DFT results

A slab model of the (110) surface of Pd<sub>8</sub>In (thickness ≈ 12 Å, indexed as {100} in the underlying cubic cell) was studied in optB88-vdW, where its density of states within about 0.2 eV of the Fermi level equals 1.242 states/eV per atom.